We ran MS0 on the (110) surface of In2SnS in I-42d (6.6 Å film) and found that its electron affinity is 4.1 eV. When Zr<sub>8</sub>Zn<sub>2</sub>CdInC<sub>4</sub> in Imm2, No. 44 is calculated with r2SCAN, the volume per atom is 18 Å³/atom. We ran r2SCAN on the (010) surface of SrNiF4 in Cmc21 (7.2 Å film) (remark: not the ground state) and found that its net magnetic moment μ is 0.3 μB per atom. When the (11-20) surface of Cu2AsCl in P3m1 (5.0 Å film) is calculated with r2SCAN, the ionisation energy is 4.9 eV.